Task: estimate the HISS result for a non-defective Si–O bond near the interface of amorphous SiO2 on the β-Ga2O3(-201) surface (1.7 Å into the amorphous SiO2 from interface 1, total charge 0, reaction: Si-O + a free H atom → Si• + H-O) (remark: one path at one site in one model; the bonds that change differ from those named; an end point may not be fully relaxed; the path dips below its start; the reactants have a lower arrangement; not checked against measurements).
Answer: initial-state energy referenced to the neutral site and a free hydrogen atom 0.37 eV